{"formula": "trigonal TcAg2F6", "sg": "#164", "xc": "WC", "remark": "doubtful: the average over energy may be far from the value at the Fermi level itself, and can even change the other way", "mean density of states in a window of roughly ±0.2 eV centred on EF [states/eV per atom]": 1.602}
{"formula": "TiVCSi", "sg": "P-3m1", "case": "-1.6% uniaxial strain along [0001]", "xc": "PET-OMAD-S (machine-learned potential)", "cell volume per atom [A^3/atom]": 11.7}
{"formula": "KAsH4", "sg": "C2", "xc": "hybrid DFT (HSE06)", "theoretical E_gap [eV]": 2.84}
{"formula": "monoclinic potassium tetrachloroplumbate(II)", "sg": "#12", "xc": "WC", "K0 [GPa]": 17}
{"formula": "rhombohedral Hg7S2Te5", "sg": "#160", "xc": "PET-OMAD-S (machine-learned potential)", "cell volume per atom [A^3/atom]": 31.9}
{"formula": "Pt2PbGa2", "sg": "P63/mmc", "xc": "hybrid DFT (HSE06)", "mean density of states in a window of roughly ±0.2 eV centred on EF [states/eV per atom]": 0.282}
{"formula": "trigonal Zn2Au2Ba3P4", "sg": "#164", "case": "under biaxial strain of -2% in the (0001) plane", "xc": "optPBE-vdW", "remark": "doubtful", "strain energy [meV/atom]": 7.322}
{"formula": "triclinic C12H16Cl4N2O6Pt", "sg": "#2", "case": "at a pressure of 4 GPa", "xc": "HSE06+D3(BJ)", "theoretical E_gap [eV]": 2.68}
{"formula": "cubic RhAgCs2F6", "sg": "#225", "xc": "LAK", "me* [m_e]": 1.07}
{"formula": "tetragonal WY2", "sg": "#139", "xc": "HSE03", "mean density of states in a window of roughly ±0.2 eV centred on EF [states/eV per atom]": 1.303, "mean carrier speed at the Fermi energy [10⁵ m/s]": 3.598}
{"formula": "orthorhombic AlB3N2P2", "sg": "#25", "xc": "r2SCAN-L", "cell volume per atom [A^3/atom]": 11.8}
{"formula": "monoclinic magnesium metagermanate", "sg": "#11", "case": "ε_[010] = +1.5%, uniaxial", "xc": "DFT (r2SCAN)", "me* [m_e]": 0.39}
{"formula": "tetragonal Al5Ti3Pt2", "sg": "#123", "xc": "MACE-MPA-0 (machine-learned potential)", "K0 [GPa]": 149}
{"formula": "orthorhombic Pb3SeTe2", "sg": "#65", "case": "at a pressure of 4 GPa", "xc": "TASK", "mean density of states in a window of roughly ±0.2 eV centred on EF [states/eV per atom]": 0.340}
{"formula": "ZnAl2S2TeSe", "sg": "P1", "case": "on the lattice of ZnGa2S2TeSe", "xc": "hybrid DFT (HSE06)", "theoretical direct band gap [eV]": 3.176, "optical transition energy (median) [eV]": 6.809}
{"formula": "monoclinic Zn3Cd3SeTe5", "sg": "#10", "xc": "DFT (r2SCAN)", "crystal density [g/cm^3]": 6.821, "average nearest-neighbor distance [Å]": 2.787, "lattice parameter a [Å]": 7.172, "lattice constant b [Å]": 4.149, "length of lattice vector c [Å]": 10.23, "conventional unit-cell parameter β [deg]": 91.86}
{"formula": "tetragonal Al4Pd5Y", "sg": "#123", "case": "cell parameters taken from ScPd5Al4", "xc": "hybrid DFT (HSE06)", "theoretical E_gap [eV]": 0.00}
{"formula": "monoclinic dipotassium pentaselenide", "sg": "#12", "case": "at a pressure of 2 GPa", "xc": "PBE0", "theoretical direct band gap [eV]": 2.538}
{"formula": "tetragonal Cu4W", "sg": "#87", "xc": "PET-OMat-S (machine-learned potential)", "cell volume per atom [A^3/atom]": 12.7}
{"formula": "bixbyite indium sesquioxide", "case": "under biaxial strain of -1.5% in the (111) plane", "xc": "SevenNet-l3i5 (machine-learned potential)", "strain energy [meV/atom]": 4.306, "direction-averaged in-plane stress σip (positive for tension) [GPa]": -3.421}
{"formula": "trigonal NbTaZnPb3O9", "sg": "#156", "xc": "DFT (r2SCAN)", "enthalpy of formation [eV per atom]": -2.19}
{"formula": "triclinic CdMg5S2Se4", "sg": "#1", "xc": "mBJ", "hole effective mass (harmonic mean over directions) [m_e]": 0.762}
{"formula": "rhombohedral Pb2ZnFeO6", "sg": "#146", "case": "ε_[0001] = +1.5%, uniaxial", "xc": "vdW-DF-cx", "net magnetization [μB per atom]": 0.41}
{"formula": "Ga2AlB2N5", "sg": "R3m", "case": "at 9 GPa", "xc": "HSE06+BSE", "refractive index at 589 nm including excitonic effects": 2.288}
{"formula": "Co4Ni3Pd", "sg": "P-6m2", "xc": "DFT-PBEsol", "mean density of states in a window of roughly ±0.2 eV centred on EF [states/eV per atom]": 1.024, "spin polarization near the Fermi level [%]": -69.78, "largest local spin magnetic moment μ_spin [μ_B]": 1.702}
{"formula": "trigonal PtZrVS6", "sg": "#156", "case": "cell parameters taken from HfZrPtS6", "xc": "r2SCAN+D3(BJ)", "mean density of states in a window of roughly ±0.2 eV centred on EF [states/eV per atom]": 0.341, "spin polarization near the Fermi level [%]": 81.57, "largest local spin magnetic moment μ_spin [μ_B]": 1.419}
{"formula": "tetragonal CuCo2CrN", "sg": "#123", "xc": "PBEsol+SOC", "net magnetization [μB per atom]": 0.75}
{"formula": "SrMg5Se6", "sg": "C2/m", "xc": "PET-OMat-S (machine-learned potential)", "enthalpy of formation [eV per atom]": -1.33}
{"formula": "rhombohedral Al4As3Sb", "sg": "#160", "case": "ε_[0001] = +2%, uniaxial", "xc": "DFT (r2SCAN)", "theoretical E_gap [eV]": 0.84}
{"formula": "tetragonal Sn4GeTe5", "sg": "#79", "xc": "MS0", "remark": "doubtful: it includes the strain energy of another functional's geometry", "enthalpy of formation [eV per atom]": -0.20}
{"formula": "orthorhombic PtTiSi2", "sg": "#47", "xc": "PET-OMat-S (machine-learned potential)", "remark": "doubtful: it relaxed to a cell whose proportions differ from the given one's by over 8%", "lowest zone-centre optic mode frequency (negative when imaginary) [cm⁻¹]": 33.54}
{"formula": "orthorhombic GaSnF5", "sg": "#71", "xc": "SevenNet-l3i5 (machine-learned potential)", "cell volume per atom [A^3/atom]": 16.3}